Calculated properties

formula  symmetry  case  theory  remark  result
Co5Mn(110)  P4/mmm  6.9 Å slab  HSE03  doubtful: it includes the strain energy of another functional's geometry  surface energy σ 1.01 J/m2
Ti2WRu  P4/mmm  neutral W vacancy, 32-atom cell, from the pure elements  r2SCAN+D3(BJ)  -  defect formation energy 2.73 eV